Computed values

Formula, System, Method, Remark, Result
"fully H-terminated diamond(111), one H per top-layer C", "Cl atom (in Cl3Hf; bonded to Hf; one of 3 alike) of the adsorbed product of the step C-H* + HfCl4 → C-HfCl3* + HCl, areal coverage of 1.14 per square nanometer", r2SCAN on r2SCAN+rVV10 geometries, the product may have lower forms, "ground-state q_Bader(Cl) -0.59 e; final-state partial charge on Cl from Bader analysis, including the charge of the core hole 0.09 e; Bader electron gain ΔN of the adsorbate in response to core ionization (overestimates the transferred charge) 0.24"
bare Ga2O3(010) in its β phase, "ordered monolayer of the carboxylic acid C11H5F17O2 (R-COOH → RCOO* + H*, R = 1H,1H,2H,2H-perfluorodecyl, H* on a surface anion)", r2SCAN+rVV10 on rev-vdW-DF2 geometries, "not checked against measurements; the uncoated surface has a lower, rebuilt form; a small difference, which magnifies errors", ΔE_rxn per additional molecule for a coverage change from 1.46 to 2.91 nm⁻² (exothermic if negative) -3.0 eV
amorphous In-Ga-Zn oxide (In:Ga:Zn = 1:2:1), "O atom (bonded to 2 In, 1 Ga and 1 Zn at 1.84 to 2.59 Å), defect-free, quenched sample 7", r2SCAN with semicore states, such values missed their lab check; a learned potential made the glass, electric quadrupole coupling constant C_Q of the O-17 nucleus 3.64 MHz
β-Si3N4(0001) surface terminated with 6.0 NH2 and 6.0 NH per nm², "band of the Si-N stretch of NH2 bonded to Si (3 modes per cell) at the reacting site before the step N-H* + Hf(OMe)4 → N-Hf(OMe)3* + MeOH, 1.5 nm² surface cell", r2SCAN+rVV10, -, average length of the bonds undergoing the stretching vibration 1.728 Å; Cartesian IFC between the bonded atoms in the bond direction 20.2 eV/Å²
amorphous In-Zn oxide (In:Zn = 1:3), "O atom (neighbours Zn at 1.94 Å (which has 4 O), Zn at 1.96 Å (4 O), In at 2.10 Å (5 O), Zn at 2.15 Å (4 O)), defect-free, quenched sample 6, 1 eV broadening, energy scale calibrated to ZnO's measured peak", r2SCAN with half a core hole, not checked against measurements; a learned potential made the glass, "O K-edge XANES peak height (absolute cross section, peak 1 of 3) 1.18 Mb; O K-edge XANES peak height (absolute cross section, 2nd of 3 peaks) 1.13 Mb; σ_peak (O K-edge XAS, peak 3 of 3) 0.61 Mb"
amorphous Ga-Zn-O with Ga:Zn = 1:2, "O atom (bonded to 1 Ga and 3 Zn; 3.60 Å from the defect) at interstitial H (charge -1; as H on metal; nearest metals Zn at 1.6 Å, Zn at 1.6 Å, Ga at 3.0 Å, Zn at 3.5 Å and Zn at 3.6 Å)", r2SCAN, such values missed their lab check; a learned potential made the glass; usually not the lowest form at this charge; includes a lasting rearrangement of the glass, electric quadrupole coupling constant C_Q of the O-17 nucleus -2.72 MHz; asymmetry ηQ of the quadrupole coupling tensor 0.49
diamond-cubic germanium, "P_{Ge}-In_{Ge} associate, at the measured lattice, charge 0, C3v symmetry, local vibrational mode: the 2nd highest of 2", PBEsol, -, "harmonic mode frequency ω (64-site supercell, Brillouin zone sampled at one point) 333 cm-1"
Mg/Si co-substituted wurtzite GaN with cation-site fractions of 8.33% Mg and 8.33% Si, "(0001) film, +2% biaxial strain, Ga40Mg4Si4N48 SQS cell, homogeneous polarization switching via the h-BN-like structure", r2SCAN, not checked against measurements, "ferroelectric switching energy barrier 446.8 meV per formula unit; E_reversed − E_initial (dopants fixed in place) 2.2 meV per formula unit; spontaneous polarisation along c, taken as half the switched charge 126.9 μC cm⁻²"
nitrided SiO2 film on the Si(001) substrate, "Si atom (bonded to 1 F at 1.61 Å and 3 Si at 2.33 to 2.37 Å; bonded to the added F; 0.6 Å into the Si from the interface) at a Si dangling bond (backed by three Si, a model of the Pb1 centre) with added F (charge 0; at the interface) in a stack", PBEsol ΔSCF on HSE06 geometries, atoms' shifts narrowly missed their lab check; one small model of the interface; the frozen core made Si's shifts 12% too large in test molecules, "Si 2p core-level shift (CLS) referenced to the same atom in the defect-free cell 0.92 eV; Si 2p chemical shift due to initial-state effects, relative to the same atom in the defect-free system 0.82 eV; Si 2p chemical shift due to final-state effects, relative to the same atom in the defect-free system 0.10 eV"
amorphous In-Ga-Zn oxide (In:Ga:Zn = 4:1:1), "In atom (neighbours O at 2.11, 2.14, 2.15, 2.27 and 2.35 Å; H at 1.93 Å; nearest metal In at 3.19 Å; 1.93 Å from the defect) at an O vacancy holding one H (charge +1; as H on metal; the missing O was bonded to 4 In; nearest metals In at 2.1 Å, In at 2.2 Å, In at 2.3 Å, In at 2.8 Å and In at 3.8 Å)", LAK ΔSCF on r2SCAN geometries, "not checked against measurements; a learned potential made the glass; without the cell's charged background, about 0.2 eV higher per unit of positive charge", In 3d binding energy relative to the average for indium in the defect-free film 0.19 eV
polar Pca2₁ phase of ZrO2 with 6.25 cat.% Na and compensating vacancies on 4.69% of O sites, "fully relaxed Zr30Na2O61 supercell, one special quasi-random structure", HSE06, -, "mean static k value at fixed strain 24.9; static dielectric constant along the long a axis at fixed strain 21.7; κ along b (static, fixed strain) 24.9; static relative permittivity εr along the polar c-axis at constant strain 27.9"
Bi at the Σ13 symmetric tilt grain boundary of bcc Mo with boundary plane (510) and tilt axis [001], 1 solute atom per 0.76 nm², PBEsol, only its sign in r2SCAN was checked against measurements, "Rice-Wang embrittlement energy per solute atom, signed negative for embrittlers and positive for cohesion enhancers, solute not redistributed after cleavage -2.46 eV"
"SiMe3Cl adsorbed on hydroxylated tetragonal SrTiO3(001), SrO-ended, with 3.3 OH that bridge two Sr and 3.3 lattice OH per nm²", "coverage 0.83 × 10¹⁴ cm⁻², molecular state", HSE06-D3//r2SCAN+rVV10, "not checked against measurements; the real surface's reconstruction is left out; the surface is metastable, as it has a lower form; at best metastable, as a reacted form is lower in r2SCAN+rVV10", "adsorption energy, defined as E(adsorbate/surface) − E(surface) − E(free adsorbate) -0.75 eV"
adjacent substitutional iron (on the tungsten site) and oxygen (on the selenium site) in free-standing monolayer 2H-WSe2, -, HSE06, such values missed their lab check, (0/−1) acceptor level above the valence band 1.12 eV; (0/−1) acceptor level below the conduction band 0.96 eV; vacuum-aligned ε(0/-1) -4.36 eV; (−1/−2) double acceptor level above the valence band 2.15 eV; (−1/−2) double acceptor level below the conduction band -0.08 eV; vacuum-aligned ε(-1/-2) -3.32 eV
gaseous BiH2, name: bismuth dihydride, binary-encounter-Bethe (BEB) theory on G0W0 levels//ωB97X-D3(BJ), this method missed its lab check, peak electron-impact TICS 6.33 Å²
rock-salt MgO with 2 Y on Mg sites and 1 Mg vacancy in a 16-formula-unit supercell, "lowest-energy configuration found, zero stress, space group C2, pseudocubic axes with a ≤ b ≤ c", PBEsol on r2SCAN+rVV10 geometries, this method missed its lab check, electronic contribution to the permittivity along a 3.42; relative permittivity at optical frequencies for E ∥ b 3.42; clamped-ion dielectric constant in the c direction 3.42